Computed values

When amorphous Ga–Zn–O (26.8 at.% Ga, 16.5 at.% Zn and 56.7 at.% O) is calculated with r2SCAN+rVV10 (remark: a learned potential made the glass; this method failed its lab check; its conductivities tend to be low), the κAF(100 K) is 0.471 W/(m·K), the κAF(150 K) is 0.608 W/(m·K), the κAF(200 K) is 0.697 W/(m·K), the κAF(250 K) is 0.757 W/(m·K), the κAF(400 K) is 0.850 W/(m·K) and the κAF(500 K) is 0.879 W/(m·K).
We ran r2SCAN+rVV10 on amorphous SiB5.6C13.4 (ρ = 2.778 g/cm³) (remark: a learned potential made the glass; this method failed its lab check; its conductivities tend to be low) and found that its κAF(100 K) is 0.433 W/(m·K), its κAF(150 K) is 0.807 W/(m·K), its κAF(200 K) is 1.17 W/(m·K), its κAF(250 K) is 1.49 W/(m·K), its κAF(400 K) is 2.14 W/(m·K) and its κAF(500 K) is 2.39 W/(m·K).
When amorphous Si–O–Ca–Mg–Na–Li (21.2 at.% Si, 57.9 at.% O, 6.7 at.% Ca, 3.6 at.% Mg, 8.1 at.% Na and 2.4 at.% Li) is calculated with r2SCAN+rVV10 (remark: a learned potential made the glass; this method failed its lab check; its conductivities tend to be low), the κAF(100 K) is 0.453 W/(m·K), the κAF(150 K) is 0.609 W/(m·K), the κAF(200 K) is 0.711 W/(m·K), the κAF(250 K) is 0.781 W/(m·K), the κAF(400 K) is 0.898 W/(m·K) and the κAF(500 K) is 0.938 W/(m·K).
When amorphous P–O–Al–Na–K (16 at.% P, 60 at.% O, 8 at.% Al, 14 at.% Na and 2 at.% K) is calculated with r2SCAN+rVV10 (remark: a learned potential made the glass; this method failed its lab check; its conductivities tend to be low), the κAF(100 K) is 0.397 W/(m·K), the κAF(150 K) is 0.502 W/(m·K), the κAF(200 K) is 0.568 W/(m·K), the κAF(250 K) is 0.614 W/(m·K), the κAF(400 K) is 0.694 W/(m·K) and the κAF(500 K) is 0.724 W/(m·K).
When amorphous Al65Si35 oxynitride with 18% N is calculated with r2SCAN+rVV10 (remark: a learned potential made the glass; this method failed its lab check; its conductivities tend to be low), the κAF(600 K) is 1.59 W/(m·K).
When amorphous AsTe (atomic ratio As:Te = 33:67) is calculated with r2SCAN+rVV10 (remark: a learned potential made the glass; this method failed its lab check; its conductivities tend to be low), the κAF(100 K) is 0.130 W/(m·K), the κAF(150 K) is 0.134 W/(m·K), the κAF(200 K) is 0.136 W/(m·K), the κAF(250 K) is 0.137 W/(m·K), the κAF(400 K) is 0.138 W/(m·K) and the κAF(500 K) is 0.138 W/(m·K).
We ran r2SCAN+rVV10 on amorphous Ge5Te55Se40 (remark: a learned potential made the glass; this method failed its lab check; its conductivities tend to be low) and found that its κAF(100 K) is 0.125 W/(m·K), its κAF(150 K) is 0.129 W/(m·K), its κAF(200 K) is 0.131 W/(m·K), its κAF(250 K) is 0.132 W/(m·K), its κAF(400 K) is 0.132 W/(m·K) and its κAF(500 K) is 0.133 W/(m·K).
When amorphous Al–Si–Y–O–N (20.4 at.% Al, 11.8 at.% Si, 7.1 at.% Y, 52.9 at.% O and 7.9 at.% N) is calculated with r2SCAN+rVV10 (remark: a learned potential made the glass; this method failed its lab check; its conductivities tend to be low), the κAF(100 K) is 0.455 W/(m·K), the κAF(150 K) is 0.671 W/(m·K), the κAF(200 K) is 0.830 W/(m·K), the κAF(250 K) is 0.946 W/(m·K), the κAF(400 K) is 1.14 W/(m·K) and the κAF(500 K) is 1.21 W/(m·K).
When amorphous AgSiSbSe (atomic ratio Ag:Si:Sb:Se = 24:10:13:53) is calculated with r2SCAN+rVV10 (remark: a learned potential made the glass; this method failed its lab check; its conductivities tend to be low), the κAF(600 K) is 0.187 W/(m·K).
When amorphous Zn46Sn23In17W14 oxide is calculated with r2SCAN+rVV10 (remark: a learned potential made the glass; this method failed its lab check; its conductivities tend to be low), the κAF(600 K) is 0.800 W/(m·K).
When amorphous Ta75Ti15Ba10 oxide is calculated with r2SCAN+rVV10 (remark: a learned potential made the glass; this method failed its lab check; its conductivities tend to be low), the κAF(100 K) is 0.349 W/(m·K), the κAF(150 K) is 0.471 W/(m·K), the κAF(200 K) is 0.559 W/(m·K), the κAF(250 K) is 0.623 W/(m·K), the κAF(400 K) is 0.732 W/(m·K) and the κAF(500 K) is 0.768 W/(m·K).
We ran r2SCAN+rVV10 on amorphous Sn–Zn–Hf–O (22.5 at.% Sn, 8.7 at.% Zn, 5.1 at.% Hf and 63.8 at.% O) (remark: a learned potential made the glass; this method failed its lab check; its conductivities tend to be low) and found that its κAF(600 K) is 0.927 W/(m·K).